DFT results

compound & space group & system & functional & remark & isotropic ¹⁷⁷Hf hyperfine coupling a [MHz] & axial ¹⁷⁷Hf hyperfine coupling b (A∥ = a + 2b) [MHz] \\
\hline
monoclinic hafnia & #14 & nearest-neighbor Al$_{\mathrm{Hf}}$–W$_{\mathrm{Hf}}$ pair, charge -2, spin 3/2, about C1 symmetry, nucleus: Hf with 7 O at 2.03 to 2.27 Å, 3.12 Å from the atom with the most spin & DD-PBE0 on HSE06 geometries & hardly checked against measurements for such a metal; the isotropic part lacks core polarization & 6.78 & 0.16 \\